Calculated properties

Ru in Fm-3m, no. 225, under (111)[1-10] shear, all other stress components relaxed | r2SCAN (remark: past the first instability in r2SCAN) | Cauchy shear stress at 10.5% shear strain 16.5 GPa | Cauchy shear stress at 14% shear strain 21.3 GPa | Cauchy shear stress at 17.5% shear strain 24.8 GPa | Cauchy shear stress at 21% shear strain 26.6 GPa | Cauchy shear stress at 24.5% shear strain 25.8 GPa
NiAl in Pm-3m, no. 221, shear plane (110), shear direction [001], isotropic tension held at 2 GPa, remaining stresses relaxed, with the hydrostatically expanded crystal as the stress and strain reference | PBEsol | Cauchy shear stress at 1.4% shear strain 1.67 GPa | Cauchy shear stress at 3.5% shear strain 4.16 GPa | Cauchy shear stress at 7% shear strain 8.08 GPa | Cauchy shear stress at 10.5% shear strain 11.4 GPa | Cauchy shear stress at 14% shear strain 13.9 GPa | Cauchy shear stress at 17.5% shear strain 15.5 GPa